Simulation summary

crystal & space group & method & bulk modulus [GPa] \\
\hline
Cd4Zn2Te5S & P1 & PET-MAD-S 1.6+D3(BJ) (machine-learned potential) & 45 \\
W3SiGe5 & Fmm2 & SevenNet-l3i5 (machine-learned potential) & 176 \\